| formula | symmetry | theory | result |
|---|---|---|---|
| YAl3N4 | Cm | r²SCANh | theoretical E_gap 3.70 eV |
| orthorhombic Y2TiO5 | Pnma | HSE06 | V/N 13.3 Å³ per atom |
| Nb4InC2 | Cmcm | anisotropic Eliashberg theory in PBEsol | anisotropic Eliashberg T_c 2.0 K |
| AgGa3As2Se2 | P-4m2 | r2SCAN | net magnetic moment μ 0.00 μB per atom |